crystal; case; theory; remark; trap energy above the o-HfO2 valence band maximum, +1/0 transition [eV]
V_O carrying 2 extra F atoms near the amorphous SiO2/orthorhombic HfO2(100) interface; located 0.3 Å inside the orthorhombic HfO2 layer from interface 1; HISS; "one site in one model; a metastable level in HSE06; the same calculation in HSE06 missed its lab check"; 1.70